Simulation summary

When N/m-HfO₂(001), hydroxylated, 7.6 bridging OH nm⁻² (adsorbate density 0.95 nm^-2) is calculated with ωB97M-V//r2SCAN+rVV10 (remark: not checked against measurements; a bond of the surface opens), the E_ads (negative for stable adsorption) is -1.45 eV and the Ead referenced to 0.5 N₂ is 3.56 eV.

We ran r2SCAN on an H atom (neighbours Ga at 1.64 Å (which has 3 O), Zn at 1.74 Å (4 O); nearest O at 2.54 and 2.68 Å) at an O vacancy holding two H (charge +2; as one H on metal and a hydroxyl; the missing O was bonded to 1 Ga and 2 Zn; nearest metals Ga at 2.1 Å, Zn at 2.2 Å, Zn at 2.5 Å, Zn at 3.3 Å and Ga at 3.9 Å) in amorphous InGaZnO4 of low density (5.53 g/cm³) (remark: such values missed their lab check, which had only other elements; a learned potential made the glass) and found that its ²H QCC (C_Q) is 0.077 MHz and its ηQ is 0.26.

We ran transition-state theory on r2SCAN+rVV10 on the reaction Hf(NMe2)4 → Hf(NMe2)3* + NMe2* (Hf(NMe2)4 = tetrakis(dimethylamido)hafnium) at a full inhibitor layer of methanethiol (bound by MeSH → CH3S* + ½ H2; 8.1 per nm²), less one molecule per cell, on clean (110) facet of W (A = 1.48 nm², P = 10 Pa) (remark: not checked against measurements; a higher saddle may lie on the way; an unconfirmed saddle; the inhibitors move aside, over an unknown barrier; the product can fall back, so it assumes a further step that takes 1 s; the reference layer relaxed to a lower form; with estimated vibrations) and found that its common logarithm of the net per-site reaction rate in s⁻¹ at 150 °C, competition from other reactions ignored is -43.8, its common logarithm of the net per-site reaction rate in s⁻¹ at 250 °C, competition from other reactions ignored is -39.2 and its common logarithm of the net per-site reaction rate in s⁻¹ at 350 °C, competition from other reactions ignored is -36.1.

We ran RPBE ΔSCF on r2SCAN+rVV10 geometries on a Si atom (bonded to 2 Cl, and to O and Ru of the surface) of intact adsorbed SiCl2 on Ru(0001) with a quarter monolayer of atomic oxygen adsorbed at hcp hollows in a (2×2) arrangement (0.99 nm⁻² coverage) (remark: not checked against measurements; a bond of the surface opens) and found that its XPS chemical shift of Si 2p3/2 vs. Si bonded to 2 Cl in SiCl₂(g) (adsorbate-free surface work function added) is -3.26 eV.

We ran r2SCAN on an O atom (of a hydroxyl; neighbours Zn at 1.99 Å (which has 4 O), Zn at 2.03 Å (4 O), Zn at 2.09 Å (4 O); H at 0.967 Å; 0.97 Å from the defect) at interstitial H (charge +1; as a hydroxyl; nearest metals Zn at 2.5 Å, Zn at 2.5 Å, Zn at 2.5 Å, Ga at 3.2 Å and Ga at 3.2 Å) in amorphous In-Ga-Zn oxide (In:Ga:Zn = 1:2:1) (remark: not checked against measurements; a learned potential made the glass; without the cell's charged background, about 0.2 eV higher per unit of positive charge; with the core hole its sign may differ) and found that its initial-state O 1s core-level binding energy shift relative to the O average in the defect-free film is 0.92 eV and its change in the atom's initial-state O 1s binding energy on introducing the defect is 1.32 eV.

We ran r2SCAN-D4//PBE0-D3(BJ) on the gas-phase reaction SnMe(NMe2)3 + NH3 → Sn(NH2)(NMe2)3 + CH4 (remark: not checked against measurements) and found that its reaction enthalpy ΔHr at T = 298 K is -22.3 kJ mol⁻¹.

When a vacancy of Ru in amorphous Ru72B28 (mean over sites) is calculated with PBEsol on r2SCAN geometries (remark: not checked against measurements; a learned potential made the glass; sites were chosen for an easy hop of the host's atom), the E_vac^f (reference: elemental bulk Ru) is 1.68 eV.

We ran r2SCAN on r2SCAN+rVV10 geometries on a surface N atom (bonded to 2 Si, and to In of the adsorbate; 0.2 Å below the adsorbate-free surface's top heavy atom) beside intact adsorbed InMe3 on clean β-Si₃N₄(0001) surface (0.67 nm⁻² coverage) (remark: the surface is metastable, as it has a lower form; partly dissociated, with a bond stretched by over 18%; at best metastable, as a reacted form is lower) and found that its Bader effective charge of nitrogen in the ground state is -2.11 e and its final-state Bader charge of N, including the core-hole charge is -1.63 e.

When decomposition of surface-bound SiF₂N(CH₃)₂ to N(CH₃)₂* and SiF₂* on Ru/Si-terminated CsCl-type RuSi (110) is calculated with RPBE//rev-vdW-DF2, the forward activation barrier from the adsorbed reactant is 0.95 eV.

We ran PBE0-D3(BJ) on r2SCAN+rVV10 geometries on the reaction Si-N + H2 → Si-H + H-N of one molecule with one Si-N bond in Si₂N₂O with an amorphous structure (at one 1.88 Å bond selected for low transition-state and product energies, attacked Si coordinated by 4 N, leaving N by 3 Si, Si–N–Si angles of 89° and 156° to the breaking bond) (remark: not checked against measurements; a learned potential made the glass) and found that its ΔE(free molecule + empty glass → pre-reaction complex) is 0.43 eV.

We ran LC-ωPBE-D3(BJ)/SMD//B3LYP-D4 on Sn–O bond cleavage by F⁻ in the tin silicate cluster model Sn(OH)₃-OSi(OH)₃ in aqueous solution (3 additional explicit waters, etchant concentration 1 mol/L, via initial coordination of the entering group to the metal) (remark: this method missed its lab check; the metal has fewer neighbors than in many solids, so may react far more easily than its film; the metal may hold too few waters; ωB97M-V's barriers on metals are below measured ones; forms with a further bridge, which can be much lower, were left out) and found that its ΔG‡ at 25 °C (maximum rise in G from the reactants or any prior minimum) is 34.2 kJ mol⁻¹ and its log10 k (Eyring, per bond, k in s⁻¹, 25 °C, 1 M etchant) is 6.8.

When the reaction Si-CH3 + H2O → Si-OH + CH4 of one molecule with one Si-CH3 bond in organosilicate glass (SiCOH) with two methyl groups to three Si (modelled as Si27C18O45H54) (at one 1.83 Å bond picked for a low transition state, with the attacked Si bonded to 3 O and 1 C, and the leaving C to 3 H and 1 Si at angles of 110°, 111° and 113° to the bond) is calculated with PBE0-D3(BJ) on r2SCAN+rVV10 geometries (remark: barely checked against measurements; the glass is a bond-switching model; probably about 0.2 eV too low, to judge by coupled cluster on molecules), the transition state energy ETS (referenced to the free gas and pristine glass) is 1.69 eV and the barrier to reaction from the molecule's energetically most favourable state beside the bond is 2.03 eV.

We ran RPBE//rev-vdW-DF2 on Mo(111) with adsorbed BHCl₂ (remark: the same calculation in rev-vdW-DF2 missed its lab check) and found that its adsorption energy (negative values indicate binding) is -1.64 eV and its energy of formation from HCl(g), BH₃(g) and H₂(g) is -3.25 eV.

When sulfur at the nitrogen position in wurtzite gallium(III) nitride (direction-averaged, q = +1, n_def = 1e20 cm⁻³, carrier-phonon scattering not included) is calculated with r2SCAN + T-matrix and Boltzmann transport (remark: this method missed its lab check on dopants that give free carriers; the defect's scattering is probably a little low), the κL (300 K, defect IFC perturbation only) is 168 W/m·K.

We ran r2SCAN with semicore states on an O atom (bonded to 3 In and 1 Zn at 1.86 to 2.33 Å) in amorphous In-Ga-Zn oxide (In:Ga:Zn = 5:1:3) (defect-free, quenched sample 3) (remark: such values missed their lab check; a learned potential made the glass; the sign means little, as η is near 1) and found that its ¹⁷O C_Q is -1.43 MHz.

We ran rev-vdW-DF2 on CH₃N* on Si-terminated C54-TiSi₂(111) (remark: this method missed its lab check) and found that its energy of formation from CH₄(g), NH₃(g) and H₂(g) is 0.28 eV.